Formula & Symmetry & System & Method & Magnetic moment [μB/atom] \\
\hline
Sr2TiRuO6 & P4/mmm & on the lattice of Sr2HfRuO6 & DFT-PBE & 0.20 \\
Sn$_2$ZnCuO$_6$ & R3 & - & DFT-PBEsol & 0.10 \\